Relaxed structures from a DFT study of these cases:
- tricarbonyl(trimethylenemethane)ruthenium adsorbed on a full inhibitor layer of 1,2-ethanedithiol (bound by ethanedithiol → C2H5S2* + ½ H2; 3.4 per nm²) on bare TiN(100)
- the reaction [C2H5S2]* + Ru(tmm)(CO)3 → [C2H5S2]Ru(tmm)(CO)2* + CO (Ru(tmm)(CO)3 = tricarbonyl(trimethylenemethane)ruthenium) at a full inhibitor layer of 1,2-ethanedithiol (bound by ethanedithiol → C2H5S2* + ½ H2; 3.4 per nm²) on bare TiN(100)
- the reaction Ru(tmm)(CO)3 → Ru(tmm)(CO)2* + CO* (Ru(tmm)(CO)3 = tricarbonyl(trimethylenemethane)ruthenium) at a full inhibitor layer of 1,2-ethanedithiol (bound by ethanedithiol → C2H5S2* + ½ H2; 3.4 per nm²) on bare TiN(100)
- tricarbonyl(trimethylenemethane)ruthenium adsorbed on a full inhibitor layer of 1,2-ethanedithiol (bound by ethanedithiol → C2H5S2* + ½ H2; 3.4 per nm²), less one molecule per cell, on bare TiN(100)
- the reaction Ru(tmm)(CO)3 → Ru(tmm)(CO)2* + CO* (Ru(tmm)(CO)3 = tricarbonyl(trimethylenemethane)ruthenium) at a full inhibitor layer of 1,2-ethanedithiol (bound by ethanedithiol → C2H5S2* + ½ H2; 3.4 per nm²), less one molecule per cell, on bare TiN(100)
- the reaction [C2H5S2]* + Ru(tmm)(CO)3 → [C2H5S2]Ru(tmm)(CO)2* + CO (Ru(tmm)(CO)3 = tricarbonyl(trimethylenemethane)ruthenium) at a full inhibitor layer of 1,2-ethanedithiol (bound by ethanedithiol → C2H5S2* + ½ H2; 3.4 per nm²), less one molecule per cell, on bare TiN(100)

They can include metastable forms and reference structures, such as a clean host or a free molecule. Learned potentials proposed many of the starting structures, and made any amorphous part.

A slab (C17H31N80O3RuS10Ti80), relaxed in r2SCAN+rVV10 with the first 80 atoms held:
222
Lattice="13.3585 0 0 0 13.3585 0 0 0 27.5" pbc="T T F"
N 0 0 6
N 6.679 0 6
Ti 4.676 0.668 6
Ti 11.355 0.668 6
N 2.672 1.336 6
N 9.351 1.336 6
Ti 0.668 2.004 6
Ti 7.347 2.004 6
N 5.343 2.672 6
N 12.023 2.672 6
Ti 3.34 3.34 6
Ti 10.019 3.34 6
N 1.336 4.008 6
N 8.015 4.008 6
Ti 6.011 4.676 6
Ti 12.691 4.676 6
N 4.008 5.343 6
N 10.687 5.343 6
Ti 2.004 6.011 6
Ti 8.683 6.011 6
N 0 6.679 6
N 6.679 6.679 6
Ti 4.676 7.347 6
Ti 11.355 7.347 6
N 2.672 8.015 6
N 9.351 8.015 6
Ti 0.668 8.683 6
Ti 7.347 8.683 6
N 5.343 9.351 6
N 12.023 9.351 6
Ti 3.34 10.019 6
Ti 10.019 10.019 6
N 1.336 10.687 6
N 8.015 10.687 6
Ti 6.011 11.355 6
Ti 12.691 11.355 6
N 4.008 12.023 6
N 10.687 12.023 6
Ti 2.004 12.691 6
Ti 8.683 12.691 6
Ti 0 0 8.112
Ti 6.679 0 8.112
N 4.676 0.668 8.112
N 11.355 0.668 8.112
Ti 2.672 1.336 8.112
Ti 9.351 1.336 8.112
N 0.668 2.004 8.112
N 7.347 2.004 8.112
Ti 5.343 2.672 8.112
Ti 12.023 2.672 8.112
N 3.34 3.34 8.112
N 10.019 3.34 8.112
Ti 1.336 4.008 8.112
Ti 8.015 4.008 8.112
N 6.011 4.676 8.112
N 12.691 4.676 8.112
Ti 4.008 5.343 8.112
Ti 10.687 5.343 8.112
N 2.004 6.011 8.112
N 8.683 6.011 8.112
Ti 0 6.679 8.112
Ti 6.679 6.679 8.112
N 4.676 7.347 8.112
N 11.355 7.347 8.112
Ti 2.672 8.015 8.112
Ti 9.351 8.015 8.112
N 0.668 8.683 8.112
N 7.347 8.683 8.112
Ti 5.343 9.351 8.112
Ti 12.023 9.351 8.112
N 3.34 10.019 8.112
N 10.019 10.019 8.112
Ti 1.336 10.687 8.112
Ti 8.015 10.687 8.112
N 6.011 11.355 8.112
N 12.691 11.355 8.112
Ti 4.008 12.023 8.112
Ti 10.687 12.023 8.112
N 2.004 12.691 8.112
N 8.683 12.691 8.112
N 13.354 0 10.249
Ti 4.676 0.662 10.23
N 2.676 1.333 10.244
N 9.352 1.334 10.223
Ti 0.689 2.02 10.221
N 5.344 2.675 10.245
Ti 3.302 3.335 10.236
Ti 6.039 4.693 10.237
Ti 12.704 4.671 10.232
N 4.008 5.34 10.235
N 10.686 5.341 10.245
Ti 1.991 6.012 10.221
Ti 8.673 5.998 10.231
N 13.356 6.686 10.247
Ti 4.68 7.346 10.214
Ti 11.355 7.351 10.215
N 2.67 8.012 10.232
N 9.351 8.016 10.232
Ti 0.671 8.705 10.237
Ti 7.346 8.666 10.221
N 5.345 9.358 10.238
Ti 3.324 10.014 10.218
Ti 10.024 10.036 10.247
Ti 12.701 11.326 10.225
Ti 2.01 12.693 10.23
N 6.679 0.002 10.268
Ti 11.321 0.66 10.262
Ti 7.375 1.976 10.256
N 12.017 2.668 10.255
Ti 9.995 3.337 10.276
N 1.332 4.014 10.254
N 8.013 3.998 10.258
N 6.679 6.681 10.251
N 12.022 9.346 10.259
N 1.34 10.691 10.259
N 8.016 10.686 10.25
Ti 6.031 11.377 10.25
N 4.01 12.02 10.253
N 10.689 12.021 10.254
Ti 8.678 12.701 10.253
Ti 5.347 2.662 12.23
Ti 12.043 2.676 12.247
Ti 4.001 5.346 12.217
Ti 9.345 8.014 12.221
Ti 5.353 9.335 12.226
Ti 0 13.354 12.236
N 4.67 0.667 12.312
Ti 2.667 1.374 12.326
N 0.661 1.995 12.333
N 7.321 2.017 12.326
Ti 7.989 4.032 12.345
N 12.686 4.683 12.332
Ti 10.682 5.347 12.325
N 2.008 6.023 12.301
N 8.682 6.018 12.333
Ti 13.348 6.693 12.261
N 4.663 7.344 12.299
N 11.33 7.336 12.26
Ti 2.672 8.029 12.299
N 0.691 8.687 12.338
N 7.348 8.69 12.316
N 3.37 9.994 12.293
Ti 7.998 10.703 12.337
N 12.704 11.348 12.343
Ti 3.988 12.007 12.273
Ti 10.704 11.978 12.305
N 2.002 12.714 12.306
N 8.69 12.668 12.323
Ti 6.654 0.001 12.44
N 11.399 0.654 12.362
Ti 9.372 1.347 12.361
N 3.346 3.36 12.376
N 10.04 3.376 12.37
Ti 1.321 4.029 12.448
N 5.989 4.682 12.353
Ti 6.664 6.688 12.403
Ti 12.055 9.326 12.405
N 10.02 9.998 12.354
Ti 1.347 10.687 12.401
N 5.996 11.35 12.376
C 9.702 1.682 14.4
H 9.902 8.33 14.437
O 10.755 11.748 14.527
H 5.409 4.502 14.649
H 5.513 10.99 14.733
S 2.004 11.306 14.748
S 1.004 4.224 14.845
S 6.737 7.239 14.846
S 12.275 8.64 14.81
S 6.9 0.435 14.867
S 2.695 7.581 14.89
S 3.171 1.268 14.96
S 7.716 4.035 15.038
H 3.412 4.157 15
S 11.099 5.501 14.973
S 7.886 10.696 15.024
H 7.438 2.704 15.194
H 1.378 7.462 15.183
H 7.667 9.356 15.161
C 10.573 8.234 15.304
H 2.411 0.218 15.362
H 13.208 1.781 15.387
O 10.079 2.077 15.432
H 10.225 4.578 15.417
C 10.783 12.49 15.425
H 0.193 13.313 15.411
C 6.051 4.597 15.526
H 4.036 9.358 15.649
C 6.2 11.16 15.564
C 2.589 3.921 15.676
C 13.108 0.822 15.892
C 10.365 6.878 15.941
C 6.052 6.023 16.025
H 9.293 6.686 16.038
C 3.075 8.978 16.001
H 10.225 8.997 16.006
C 6.137 12.604 16.017
C 2.026 10.074 16.089
C 2.74 2.517 16.23
H 1.027 9.641 16.188
H 5.085 12.873 16.152
H 5.705 3.91 16.302
H 5.018 6.299 16.252
H 5.942 10.488 16.386
H 2.652 4.622 16.514
Ru 11.069 0.433 16.694
H 1.824 2.196 16.722
H 6.634 6.1 16.947
H 10.845 6.837 16.919
H 3.56 2.483 16.952
H 3.23 8.536 16.989
H 2.231 10.642 17.002
H 6.654 12.723 16.971
C 12.998 0.803 17.317
H 13.05 11.982 17.358
H 12.347 2.864 17.452
C 9.584 0.079 17.83
C 12.633 12.861 17.836
C 12.298 1.886 17.921
O 8.729 13.144 18.539
H 12.417 12.767 18.894
H 12.105 1.86 18.986

A slab (C17H31N80O3RuS10Ti80), relaxed in r2SCAN+rVV10 with the first 80 atoms held:
222
Lattice="13.3585 0 0 0 13.3585 0 0 0 27.5" pbc="T T F"
N 0 0 6
N 6.679 0 6
Ti 4.676 0.668 6
Ti 11.355 0.668 6
N 2.672 1.336 6
N 9.351 1.336 6
Ti 0.668 2.004 6
Ti 7.347 2.004 6
N 5.343 2.672 6
N 12.023 2.672 6
Ti 3.34 3.34 6
Ti 10.019 3.34 6
N 1.336 4.008 6
N 8.015 4.008 6
Ti 6.011 4.676 6
Ti 12.691 4.676 6
N 4.008 5.343 6
N 10.687 5.343 6
Ti 2.004 6.011 6
Ti 8.683 6.011 6
N 0 6.679 6
N 6.679 6.679 6
Ti 4.676 7.347 6
Ti 11.355 7.347 6
N 2.672 8.015 6
N 9.351 8.015 6
Ti 0.668 8.683 6
Ti 7.347 8.683 6
N 5.343 9.351 6
N 12.023 9.351 6
Ti 3.34 10.019 6
Ti 10.019 10.019 6
N 1.336 10.687 6
N 8.015 10.687 6
Ti 6.011 11.355 6
Ti 12.691 11.355 6
N 4.008 12.023 6
N 10.687 12.023 6
Ti 2.004 12.691 6
Ti 8.683 12.691 6
Ti 0 0 8.112
Ti 6.679 0 8.112
N 4.676 0.668 8.112
N 11.355 0.668 8.112
Ti 2.672 1.336 8.112
Ti 9.351 1.336 8.112
N 0.668 2.004 8.112
N 7.347 2.004 8.112
Ti 5.343 2.672 8.112
Ti 12.023 2.672 8.112
N 3.34 3.34 8.112
N 10.019 3.34 8.112
Ti 1.336 4.008 8.112
Ti 8.015 4.008 8.112
N 6.011 4.676 8.112
N 12.691 4.676 8.112
Ti 4.008 5.343 8.112
Ti 10.687 5.343 8.112
N 2.004 6.011 8.112
N 8.683 6.011 8.112
Ti 0 6.679 8.112
Ti 6.679 6.679 8.112
N 4.676 7.347 8.112
N 11.355 7.347 8.112
Ti 2.672 8.015 8.112
Ti 9.351 8.015 8.112
N 0.668 8.683 8.112
N 7.347 8.683 8.112
Ti 5.343 9.351 8.112
Ti 12.023 9.351 8.112
N 3.34 10.019 8.112
N 10.019 10.019 8.112
Ti 1.336 10.687 8.112
Ti 8.015 10.687 8.112
N 6.011 11.355 8.112
N 12.691 11.355 8.112
Ti 4.008 12.023 8.112
Ti 10.687 12.023 8.112
N 2.004 12.691 8.112
N 8.683 12.691 8.112
N 13.353 0 10.247
Ti 4.675 0.663 10.226
N 2.676 1.334 10.237
N 9.351 1.334 10.229
Ti 0.689 2.02 10.225
N 5.346 2.675 10.244
Ti 3.305 3.337 10.231
Ti 6.037 4.694 10.234
Ti 12.7 4.672 10.242
N 4.007 5.341 10.235
N 10.685 5.339 10.244
Ti 1.989 6.012 10.23
Ti 8.675 5.995 10.234
N 6.679 6.681 10.248
N 13.356 6.685 10.249
Ti 4.679 7.345 10.213
Ti 11.357 7.349 10.209
N 2.67 8.011 10.233
N 9.353 8.016 10.231
Ti 0.672 8.703 10.234
Ti 7.345 8.667 10.218
N 5.344 9.358 10.237
Ti 3.323 10.012 10.218
Ti 10.023 10.039 10.249
N 8.017 10.687 10.248
Ti 12.699 11.327 10.221
Ti 6.033 11.377 10.249
Ti 2.009 12.689 10.216
N 6.679 0.002 10.267
Ti 11.318 0.661 10.269
Ti 7.376 1.976 10.263
N 12.019 2.667 10.258
Ti 9.996 3.335 10.266
N 1.331 4.015 10.254
N 8.012 3.998 10.26
N 12.021 9.346 10.259
N 1.339 10.689 10.255
N 4.011 12.018 10.252
N 10.689 12.023 10.258
Ti 8.678 12.703 10.261
Ti 5.348 2.666 12.23
Ti 4.009 5.349 12.217
Ti 9.351 8.012 12.217
Ti 5.351 9.334 12.224
Ti 0.002 13.351 12.232
N 4.662 0.668 12.317
Ti 2.681 1.35 12.314
N 0.664 1.99 12.334
N 7.32 2.017 12.343
Ti 12.045 2.674 12.253
N 3.345 3.352 12.348
Ti 7.977 4.044 12.343
Ti 10.681 5.337 12.323
N 2.006 6.019 12.326
N 8.684 6.02 12.344
Ti 13.339 6.697 12.266
N 4.662 7.345 12.299
N 11.327 7.332 12.251
Ti 2.671 8.029 12.303
N 0.691 8.691 12.328
N 7.351 8.692 12.315
N 3.369 9.995 12.297
Ti 8.005 10.703 12.333
N 12.705 11.344 12.332
Ti 3.984 12.003 12.272
Ti 10.709 11.981 12.315
N 2.002 12.713 12.281
N 8.684 12.666 12.334
N 11.398 0.658 12.373
Ti 9.364 1.349 12.372
N 10.033 3.369 12.356
Ti 1.344 4.031 12.42
N 5.986 4.685 12.361
N 12.688 4.681 12.351
Ti 6.68 6.7 12.403
Ti 12.052 9.327 12.392
N 10.022 9.998 12.364
Ti 1.345 10.688 12.407
N 5.994 11.348 12.371
Ti 6.642 13.354 12.438
H 9.95 8.163 14.439
C 9.667 1.453 14.464
O 10.879 11.755 14.533
H 4.049 3.346 14.6
H 5.526 10.777 14.683
S 1.946 11.39 14.715
S 6.664 7.164 14.834
S 12.315 8.545 14.788
S 6.729 0.367 14.882
S 0.99 4.092 14.894
H 5.126 5.307 14.897
S 2.647 7.653 14.906
S 2.81 1.325 14.981
H 1.54 1.832 14.986
S 10.989 5.281 14.976
H 12.32 5.525 15.027
S 7.903 10.718 15.018
S 7.852 3.879 15.058
H 1.314 7.571 15.14
H 7.278 2.648 15.161
H 7.803 9.376 15.183
C 10.633 8.093 15.299
C 3.52 2.938 15.463
C 6.172 11.031 15.525
O 10.048 1.535 15.553
C 5.793 5.776 15.625
C 10.938 12.27 15.575
H 3.962 9.45 15.668
C 10.456 6.731 15.945
C 5.941 12.47 15.947
C 2.467 3.921 15.952
H 10.276 8.85 16.006
C 2.998 9.07 16.006
H 4.86 12.641 15.973
H 2.934 4.903 16.063
H 9.392 6.567 16.135
C 1.947 10.167 16.066
C 6.731 4.752 16.225
H 0.946 9.737 16.16
H 0.368 0.061 16.334
H 4.246 2.728 16.252
H 13.088 1.8 16.403
H 5.169 6.178 16.429
H 5.965 10.35 16.353
H 6.181 3.962 16.742
C 13.065 0.786 16.795
H 2.098 3.611 16.934
H 10.996 6.672 16.891
H 6.341 12.635 16.948
Ru 10.958 0.038 17.042
H 7.386 5.235 16.951
H 3.136 8.639 17.001
H 2.144 10.745 16.974
C 9.356 12.782 17.843
H 12.991 11.783 17.974
C 12.629 0.571 18.132
H 11.643 2.494 18.299
O 8.444 12.344 18.392
C 12.352 12.536 18.421
C 11.642 1.465 18.641
H 11.931 12.28 19.386
H 11.219 1.28 19.62

A slab (C17H31N80O3RuS10Ti80), relaxed in r2SCAN+rVV10 with the first 80 atoms held:
222
Lattice="13.3585 0 0 0 13.3585 0 0 0 27.5" pbc="T T F"
N 0 0 6
N 6.679 0 6
Ti 4.676 0.668 6
Ti 11.355 0.668 6
N 2.672 1.336 6
N 9.351 1.336 6
Ti 0.668 2.004 6
Ti 7.347 2.004 6
N 5.343 2.672 6
N 12.023 2.672 6
Ti 3.34 3.34 6
Ti 10.019 3.34 6
N 1.336 4.008 6
N 8.015 4.008 6
Ti 6.011 4.676 6
Ti 12.691 4.676 6
N 4.008 5.343 6
N 10.687 5.343 6
Ti 2.004 6.011 6
Ti 8.683 6.011 6
N 0 6.679 6
N 6.679 6.679 6
Ti 4.676 7.347 6
Ti 11.355 7.347 6
N 2.672 8.015 6
N 9.351 8.015 6
Ti 0.668 8.683 6
Ti 7.347 8.683 6
N 5.343 9.351 6
N 12.023 9.351 6
Ti 3.34 10.019 6
Ti 10.019 10.019 6
N 1.336 10.687 6
N 8.015 10.687 6
Ti 6.011 11.355 6
Ti 12.691 11.355 6
N 4.008 12.023 6
N 10.687 12.023 6
Ti 2.004 12.691 6
Ti 8.683 12.691 6
Ti 0 0 8.112
Ti 6.679 0 8.112
N 4.676 0.668 8.112
N 11.355 0.668 8.112
Ti 2.672 1.336 8.112
Ti 9.351 1.336 8.112
N 0.668 2.004 8.112
N 7.347 2.004 8.112
Ti 5.343 2.672 8.112
Ti 12.023 2.672 8.112
N 3.34 3.34 8.112
N 10.019 3.34 8.112
Ti 1.336 4.008 8.112
Ti 8.015 4.008 8.112
N 6.011 4.676 8.112
N 12.691 4.676 8.112
Ti 4.008 5.343 8.112
Ti 10.687 5.343 8.112
N 2.004 6.011 8.112
N 8.683 6.011 8.112
Ti 0 6.679 8.112
Ti 6.679 6.679 8.112
N 4.676 7.347 8.112
N 11.355 7.347 8.112
Ti 2.672 8.015 8.112
Ti 9.351 8.015 8.112
N 0.668 8.683 8.112
N 7.347 8.683 8.112
Ti 5.343 9.351 8.112
Ti 12.023 9.351 8.112
N 3.34 10.019 8.112
N 10.019 10.019 8.112
Ti 1.336 10.687 8.112
Ti 8.015 10.687 8.112
N 6.011 11.355 8.112
N 12.691 11.355 8.112
Ti 4.008 12.023 8.112
Ti 10.687 12.023 8.112
N 2.004 12.691 8.112
N 8.683 12.691 8.112
N 0 0.003 10.243
Ti 11.344 0.648 10.23
N 2.675 1.337 10.247
Ti 0.693 2.036 10.238
N 12.022 2.667 10.24
Ti 3.332 3.33 10.233
Ti 10.017 3.355 10.231
N 8.011 3.999 10.239
Ti 6.012 4.679 10.223
Ti 12.695 4.676 10.218
N 4.003 5.342 10.238
N 10.685 5.347 10.237
Ti 1.993 6.002 10.24
Ti 8.67 6.012 10.221
N 0.002 6.686 10.244
N 6.677 6.678 10.247
Ti 4.683 7.341 10.229
Ti 11.361 7.348 10.217
N 2.671 8.009 10.243
N 9.355 8.02 10.233
Ti 0.673 8.706 10.232
Ti 7.347 8.675 10.217
N 5.343 9.356 10.235
Ti 3.323 10.01 10.219
Ti 10.028 10.039 10.243
N 8.015 10.681 10.247
Ti 12.697 11.326 10.226
N 10.69 12.021 10.246
Ti 2.006 12.695 10.221
Ti 8.672 12.679 10.247
Ti 4.676 0.68 10.265
N 9.347 1.333 10.253
Ti 7.331 1.975 10.251
N 5.342 2.673 10.254
N 1.337 4.016 10.256
N 12.022 9.346 10.253
N 1.339 10.693 10.257
Ti 6.027 11.379 10.253
N 4.009 12.025 10.258
N 6.676 13.357 10.27
Ti -0.001 0 12.227
Ti 12.015 2.679 12.225
Ti 8.02 4.013 12.235
Ti 3.995 5.35 12.231
Ti 13.351 6.681 12.249
Ti 9.356 8.012 12.214
Ti 5.349 9.333 12.217
Ti 9.351 1.331 12.265
Ti 2.677 1.369 12.337
Ti 5.35 2.688 12.328
N 3.344 3.356 12.324
N 6.009 4.688 12.29
N 12.671 4.678 12.308
Ti 10.685 5.356 12.308
N 2.001 6.021 12.341
N 8.694 6.013 12.327
N 11.342 7.337 12.293
Ti 2.67 8.036 12.324
N 0.683 8.693 12.312
N 7.345 8.67 12.31
N 3.365 10.003 12.301
Ti 8.011 10.682 12.323
N 12.7 11.357 12.331
Ti 3.984 12.01 12.275
Ti 10.706 12.004 12.305
N 1.996 12.72 12.282
N 8.696 12.681 12.344
N 4.667 0.668 12.396
N 11.362 0.678 12.366
N 0.651 2.011 12.358
N 7.359 2.009 12.363
N 10.016 3.336 12.366
Ti 6.698 6.67 12.409
N 4.676 7.348 12.355
Ti 12.034 9.332 12.408
N 10.021 10 12.362
Ti 1.337 10.691 12.382
N 5.996 11.337 12.367
Ti 6.672 13.344 12.411
Ti 1.314 4.016 12.451
H 4.505 6.021 14.521
O 10.835 12.023 14.538
H 5.547 10.273 14.638
H 0.265 1.427 14.657
H 10.002 8.047 14.7
S 1.932 11.423 14.729
S 12.275 8.907 14.822
H 10.393 2.366 14.922
S 5.891 3.22 14.888
S 1.342 4.43 14.866
S 6.848 6.457 14.888
S 2.385 7.789 14.94
H 7.714 8.948 14.922
S 2.644 1.444 14.984
H 8.606 2.808 14.994
S 10.685 5.271 14.989
H 1.031 7.987 15.036
S 7.913 10.292 14.98
S 6.84 13.355 14.999
H 2.572 0.065 15.088
H 9.338 5.323 15.128
C 10.051 12.618 15.177
C 9.443 2.28 15.437
C 5.18 5.888 15.373
C 0.905 1.688 15.502
C 10.78 8.104 15.473
C 6.183 10.597 15.468
H 5.53 2.134 15.598
H 4.81 12.225 15.575
H 3.885 9.439 15.734
C 5.864 12.049 15.815
C 0.654 3.118 15.938
C 5.06 4.479 15.919
H 12.932 3.269 16.033
H 4 4.22 16
H 4.793 6.561 16.143
C 11.044 6.717 16.053
C 2.898 9.129 16.07
Ru 8.954 0.256 16.247
C 1.95 10.306 16.162
H 0.709 0.986 16.315
H 12.095 6.605 16.321
H 10.378 8.748 16.26
H 0.931 9.959 16.345
H 5.987 9.951 16.326
H 11.488 1.328 16.838
C 9.481 2.164 16.868
H 1.095 3.287 16.923
H 5.541 4.407 16.896
H 10.443 6.546 16.948
H 5.993 12.218 16.883
H 2.254 10.918 17.018
H 7.36 2.501 17.108
H 3.002 8.662 17.054
C 10.535 1.327 17.355
C 12.447 11.922 17.408
C 8.231 2.015 17.526
C 8.616 12.263 17.522
O 11.888 11.029 17.809
O 8.453 11.468 18.338
H 10.572 1.092 18.412
H 8.223 1.814 18.59

A slab (C16H31N80O2RuS10Ti80), relaxed in r2SCAN+rVV10 with the first 80 atoms held:
220
Lattice="13.3585 0 0 0 13.3585 0 0 0 27.5" pbc="T T F"
N 0 0 6
N 6.679 0 6
Ti 4.676 0.668 6
Ti 11.355 0.668 6
N 2.672 1.336 6
N 9.351 1.336 6
Ti 0.668 2.004 6
Ti 7.347 2.004 6
N 5.343 2.672 6
N 12.023 2.672 6
Ti 3.34 3.34 6
Ti 10.019 3.34 6
N 1.336 4.008 6
N 8.015 4.008 6
Ti 6.011 4.676 6
Ti 12.691 4.676 6
N 4.008 5.343 6
N 10.687 5.343 6
Ti 2.004 6.011 6
Ti 8.683 6.011 6
N 0 6.679 6
N 6.679 6.679 6
Ti 4.676 7.347 6
Ti 11.355 7.347 6
N 2.672 8.015 6
N 9.351 8.015 6
Ti 0.668 8.683 6
Ti 7.347 8.683 6
N 5.343 9.351 6
N 12.023 9.351 6
Ti 3.34 10.019 6
Ti 10.019 10.019 6
N 1.336 10.687 6
N 8.015 10.687 6
Ti 6.011 11.355 6
Ti 12.691 11.355 6
N 4.008 12.023 6
N 10.687 12.023 6
Ti 2.004 12.691 6
Ti 8.683 12.691 6
Ti 0 0 8.112
Ti 6.679 0 8.112
N 4.676 0.668 8.112
N 11.355 0.668 8.112
Ti 2.672 1.336 8.112
Ti 9.351 1.336 8.112
N 0.668 2.004 8.112
N 7.347 2.004 8.112
Ti 5.343 2.672 8.112
Ti 12.023 2.672 8.112
N 3.34 3.34 8.112
N 10.019 3.34 8.112
Ti 1.336 4.008 8.112
Ti 8.015 4.008 8.112
N 6.011 4.676 8.112
N 12.691 4.676 8.112
Ti 4.008 5.343 8.112
Ti 10.687 5.343 8.112
N 2.004 6.011 8.112
N 8.683 6.011 8.112
Ti 0 6.679 8.112
Ti 6.679 6.679 8.112
N 4.676 7.347 8.112
N 11.355 7.347 8.112
Ti 2.672 8.015 8.112
Ti 9.351 8.015 8.112
N 0.668 8.683 8.112
N 7.347 8.683 8.112
Ti 5.343 9.351 8.112
Ti 12.023 9.351 8.112
N 3.34 10.019 8.112
N 10.019 10.019 8.112
Ti 1.336 10.687 8.112
Ti 8.015 10.687 8.112
N 6.011 11.355 8.112
N 12.691 11.355 8.112
Ti 4.008 12.023 8.112
Ti 10.687 12.023 8.112
N 2.004 12.691 8.112
N 8.683 12.691 8.112
N 0 0.003 10.243
Ti 11.344 0.648 10.231
N 2.675 1.337 10.246
Ti 0.693 2.036 10.239
N 12.022 2.667 10.24
Ti 3.332 3.331 10.233
Ti 10.017 3.354 10.231
N 8.011 3.998 10.239
Ti 6.012 4.679 10.223
Ti 12.695 4.676 10.218
N 4.002 5.343 10.238
N 10.685 5.347 10.237
Ti 1.992 6.003 10.241
Ti 8.67 6.012 10.22
N 0.002 6.686 10.246
N 6.677 6.678 10.247
Ti 4.682 7.342 10.229
Ti 11.361 7.348 10.216
N 2.671 8.009 10.243
N 9.355 8.019 10.232
Ti 0.673 8.706 10.233
Ti 7.346 8.675 10.217
N 5.342 9.356 10.235
Ti 3.323 10.01 10.22
Ti 10.028 10.039 10.244
N 8.015 10.681 10.247
Ti 12.697 11.326 10.226
N 10.69 12.02 10.247
Ti 2.006 12.695 10.22
Ti 8.672 12.679 10.247
Ti 4.677 0.68 10.264
N 9.347 1.333 10.254
Ti 7.332 1.975 10.25
N 5.342 2.673 10.254
N 1.337 4.016 10.256
N 12.022 9.346 10.254
N 1.339 10.693 10.257
Ti 6.028 11.379 10.252
N 4.01 12.025 10.258
N 6.676 13.356 10.269
Ti 0 0.001 12.227
Ti 12.015 2.679 12.225
Ti 8.019 4.012 12.235
Ti 3.995 5.35 12.231
Ti 9.356 8.011 12.213
Ti 5.348 9.333 12.217
Ti 9.352 1.33 12.266
Ti 2.678 1.369 12.336
Ti 5.351 2.688 12.327
N 3.345 3.356 12.323
N 6.009 4.688 12.289
N 12.671 4.678 12.309
Ti 10.685 5.355 12.307
N 2.001 6.021 12.341
N 8.694 6.012 12.325
Ti 13.35 6.682 12.252
N 11.34 7.336 12.288
Ti 2.669 8.036 12.325
N 0.683 8.693 12.314
N 7.345 8.669 12.309
N 3.364 10.004 12.303
Ti 8.01 10.681 12.324
N 12.699 11.356 12.33
Ti 3.985 12.011 12.274
Ti 10.706 12.003 12.306
N 1.997 12.72 12.282
N 8.697 12.681 12.344
N 4.668 0.668 12.395
N 11.363 0.677 12.368
N 0.651 2.011 12.36
N 7.36 2.008 12.361
N 10.016 3.336 12.366
Ti 1.315 4.017 12.45
Ti 6.697 6.671 12.409
N 4.676 7.348 12.356
Ti 12.035 9.331 12.408
N 10.021 9.999 12.362
Ti 1.337 10.693 12.383
N 5.996 11.336 12.366
Ti 6.673 13.343 12.41
H 4.511 6.008 14.532
O 10.841 12.005 14.54
H 5.535 10.267 14.64
H 0.284 1.428 14.671
H 9.986 8.029 14.653
S 1.921 11.432 14.727
S 12.266 8.863 14.819
H 10.446 2.304 14.919
S 5.925 3.225 14.879
S 1.358 4.433 14.864
S 6.852 6.466 14.888
S 2.393 7.794 14.946
H 7.696 8.941 14.917
S 2.664 1.451 14.983
H 8.669 2.788 14.986
S 10.68 5.258 14.99
S 7.901 10.285 14.978
S 6.844 13.35 14.998
H 2.592 0.072 15.086
H 9.33 5.277 15.105
H 1.037 7.955 15.05
C 10.053 12.587 15.184
C 9.493 2.241 15.433
C 5.192 5.881 15.381
C 10.744 8.094 15.446
C 0.928 1.695 15.51
C 6.173 10.595 15.467
H 5.602 2.128 15.592
H 4.804 12.229 15.555
H 3.867 9.461 15.747
C 5.856 12.05 15.807
C 0.675 3.125 15.943
C 5.09 4.469 15.924
H 12.953 3.273 16.04
H 4.034 4.2 16.013
C 10.972 6.716 16.059
C 2.879 9.142 16.077
H 4.802 6.549 16.154
H 10.325 8.758 16.208
C 1.924 10.315 16.161
Ru 8.958 0.232 16.25
H 0.741 0.997 16.33
H 0.903 9.969 16.336
H 5.978 9.953 16.328
H 12.005 6.612 16.393
H 11.512 1.253 16.843
C 9.525 2.131 16.864
H 1.119 3.297 16.927
H 5.581 4.399 16.897
H 10.316 6.554 16.916
H 5.973 12.22 16.877
H 2.222 10.926 17.018
H 7.413 2.523 17.097
H 2.982 8.678 17.062
C 10.558 1.27 17.358
C 8.269 2.015 17.518
C 8.594 12.245 17.525
O 8.408 11.45 18.336
H 10.588 1.041 18.416
H 8.251 1.816 18.583
